Task: estimate the sX-LDA result for C2H6Cd (space group P21/c) (+6.75% shear deformation between [010] and [100]).
Answer: theoretical E_g^dir 4.332 eV

Q: What does HSE06+D3(BJ) give for C4H6As10 (space group P21/c)?
A: The theoretical E_g^dir is 0.719 eV.